First-principles data

crystal  space group  method  density of states within about 0.4 eV of the Fermi level [states/eV per atom]
Al₃Co  Cmcm  DFT (LDA)  0.318